Simulation summary

r2SCAN+rVV10 gives the neutral germanium vacancy (V_Ge) (site 6 of 6) in ordered GeS0.375Se0.625 [P1, no. 1] (32-atom cell) a calculated widest DOS gap near the Fermi level E_F of 1.300 eV and a calculated energy of the lowest unoccupied state relative to the highest occupied state of 0.000 eV.
DFT (LDA) predicts that Au substituting for Ni (5-fold site) in YNi3Si3 [I4/mmm] (1 in 12) has a density of states N(E) averaged over approximately E_F ± 0.4 eV of 0.379 states/eV per atom.
MACE-MPA-0 (machine-learned potential) predicts that a neutral Pd-on-Rh antisite (next to 4 Pd, 6 Rh and 2 Ru) in RuRh5Pd2 [I4/mmm] (32-atom cell, from the pure elements) has a formation energy of 0.13 eV.
DFT-HSE06 predicts that a sodium-for-tin substitution (Na_Sn) in L12 Ni3Sn [Pm-3m, no. 221] (1 in 8) (remark: doubtful) has a substitutional energy of 0.78 eV.
DFT-r2SCAN gives a nickel-for-silicon substitution (Ni_Si) (3-fold site) in LaPtSi2 [C2/c, no. 15] (1 in 16) a density of states N(E) averaged over approximately E_F ± 0.4 eV of 0.392 states/eV per atom.
DFT-PBEsol predicts that a (100) slab of SrVCoP2 [I-4m2, no. 119] (7.6 Å film) has a density of states N(E) averaged over approximately E_F ± 0.2 eV of 0.659 states/eV per atom, a spin polarization near the Fermi level of 30.25 % and a largest local magnetic moment (spin contribution) of 1.143 μB.
HSE03 predicts that a (001) slab of Pd6CuAl2 [Fmmm, no. 69] (6.1 Å film) has a calculated energy gap of 0.00 eV.
MS1 gives Mg2Au3Bi [P4/mmm, no. 123] a density of states N(E) averaged over approximately E_F ± 0.2 eV of 0.349 states/eV per atom.
DFT-HSE06 predicts that Sr4NiO6 [R-3c] has a calculated widest DOS gap near the Fermi level E_F of 2.901 eV and a calculated energy of the lowest unoccupied state relative to the highest occupied state of 2.901 eV.
mBEEF predicts that a (110) slab of MnPd8 [I4/mmm, no. 139] (11.6 Å film) (remark: doubtful: it includes the strain energy of another functional's geometry) has a γ_surf of 1.42 J m⁻².
DFT-r2SCAN predicts that I substituting for Te in PdTe2 [P-3m1] (5.56% I) has a lattice parameter along the a axis of 4.073 Å, a cell length c of 5.287 Å, a mean dopant–neighbour distance over the 3 closest atoms of 2.820 Å and a ΔV/V (per-atom volumes) of 0.822 %.
DFT-r2SCAN gives Sr4Zn3F14 [P-62m, no. 189] a formation energy per atom of -3.54 eV/atom.